Zr3Te4S2, isolated sheet / DFT (PBEsol) (remark: doubtful: the cell and its end members may not have kept one structure) / mixing energy relative to isostructural ZrTe2 and ZrS2 sheets: 9.598 meV/atom